Computed values

r2SCAN run on Mn2Rh9Ir (P4/mmm) finished: formation energy = -0.15 eV/atom
r2SCAN run on Sr₂IrSi₂ (C2/m) finished: states at the Fermi level = 0.34 per eV per atom
r2SCAN run on BaPdZn₂ (R3m) (remark: metallic, and in good metals electrons carry most of the heat) finished: electronic thermal conductivity by Wiedemann Franz at 300 K = 24 W/(m K), bulk over shear modulus = 3.08, longitudinal sound speed = 3.39 km/s, transverse sound speed = 1.61 km/s, mean sound speed = 1.82 km/s, Debye temperature = 187 K, minimum lattice thermal conductivity = 0.44 W/(m K)
r2SCAN+rVV10 run on C2H10Cl2N2Pt (P4/mnc) finished: mean Bader basin volume (N) = 10.5 Å³, mean Bader basin volume (H) = 5.0 Å³, mean Bader basin volume (Pt) = 18.4 Å³, mean Bader basin volume (C) = 9.7 Å³, mean Bader basin volume (Cl) = 27.6 Å³
r2SCAN run on Ti₂Zn₂Al (Cmmm) finished: shear modulus = 73.3 GPa, Young's modulus = 182 GPa, Poisson ratio = 0.24, density = 5.46 g/cm³, hydrostatic bulk modulus = 116 GPa, universal anisotropy index = 0.48
r2SCAN run on Ba₆Gd₂W₃O₁₈ (R-3m) finished: other spins edge below the valence band top = 0.14 eV, other spins edge above the conduction band bottom = 0.02 eV
r2SCAN run on Sc₃Pd₄Ga (P4/mmm) finished: field gradient Vzz (Pd) = 4.66 ×10²¹ V/m², field gradient's asymmetry (Pd) = 0.73, quadrupole coupling size (Pd) = 74.4 MHz, highest NQR line (Pd) = 20.6 MHz, field gradient Vzz (Ga) = 1.14 ×10²¹ V/m², field gradient's asymmetry (Ga) = 0.00
r2SCAN run on TaNiRuIr (Pmmm) finished: field gradient Vzz (Ta) = -5.12 ×10²¹ V/m², field gradient's asymmetry (Ta) = 0.79, quadrupole coupling size (Ta) = 392 MHz, highest NQR line (Ta) = 78.4 MHz, field gradient Vzz (Ni) = -1.17 ×10²¹ V/m², field gradient's asymmetry (Ni) = 0.15
r2SCAN run on K₂LiCuF₆ (Fm-3m) finished: volume = 12.3 Å³/atom
r2SCAN run on YMgZn (Pnma) finished: shear modulus = 31.6 GPa, Young's modulus = 80.2 GPa, Poisson ratio = 0.27, density = 4.45 g/cm³, hydrostatic bulk modulus = 57.5 GPa, universal anisotropy index = 0.56
r2SCAN+rVV10 run on Y₈Si₃Te₃S (R-3m) finished: mean Bader basin volume (Y) = 19.2 Å³, mean Bader basin volume (Si) = 36.1 Å³, mean Bader basin volume (Te) = 41.1 Å³, mean Bader basin volume (S) = 29.7 Å³
r2SCAN run on Hf₄Zr₅ (I4/mmm) finished: electrons per atom (filled shells, Hf 5d) = 3.0, band centre from the Fermi level (filled shells, Hf 5d) = -1.46 eV, electrons per atom (filled shells, Zr 4d) = 3.1, band centre from the Fermi level (filled shells, Zr 4d) = -1.41 eV